{"formula": "Cu₅NiSn₂", "sg": "I4/mmm", "xc": "vdW-DF-cx", "calculated band gap [eV]": 0.0}